Computed values

crystal; space group; system; method; calculated energy band gap [eV]
CuGaPCl; I212121; +1% biaxial strain in the (100) plane; PBEsol; 0.7
ZrSnSi₂O₈; #156; -; PBE0@PBE; 5.7